Simulation summary

CCSD(T)//ωB97X-D3(BJ) predicts that ion-pair production in the gas phase (e + WOI → WI⁺ + O⁻ + e) (remark: not checked against measurements; some of this molecule's thresholds have a large triples correction) has a thermochemical threshold at 0 K of 13.70 eV.

CCSD(T)//ωB97X-D3(BJ) gives ion-pair production in the gas phase (e + FeOCl₂ → FeOCl⁺ + Cl⁻ + e) (remark: not checked against measurements; some of this molecule's thresholds have a large triples correction; spin-contaminated) a thermochemical threshold at 0 K of 9.15 eV.